DFT results

Within r²SCAN+U, Fe9F29 (space group P63/m) is found to have an atomic volume of 13 A^3/atom.
Within r2SCAN, ScNi2Si3 (space group I4/mmm) is found to have an atomic volume of 14 A^3/atom.
Within r2SCAN, AuScO (space group Pbam) is found to have an atomic volume of 15 A^3/atom.
PdSiS3 (space group Pbam) was studied in rev-vdW-DF2, where its atomic volume equals 21 A^3/atom.